DFT results

formula & symmetry & system & method & result \\
\hline
TaS$_{5}$ & P2$_{1}$/m, No. 11 & isolated sheet, 1 layer thick & rVV10 & formation energy -0.52 eV per atom \\
WMo$_{3}$S$_{4}$Te$_{4}$ & Pmm2, No. 25 & - & HSE06 & theoretical width of the largest electronic gap close to E$_{F}$ 1.143 eV; theoretical E$_{LUMO}$ − E$_{HOMO}$ 1.143 eV \\